Computed values

Compound, Case, Functional, Remark, Hole Fermi energy measured down from the top of the valence band [eV], Energy difference between the conduction band edge and the Fermi level (Ec − EF) [eV]
2H-WSe₂ (P63/mmc) substitutionally doped with antimony to 3.2×10²⁰ cm⁻³ (1% of the selenium sites), "bulk layered crystal, periodic array of neutral dopants, at the undoped r2SCAN+rVV10 lattice, no spin-orbit coupling", TASK on r2SCAN+rVV10 geometries, not checked against measurements; the sampled k-points may miss some valleys, 0.192, 1.555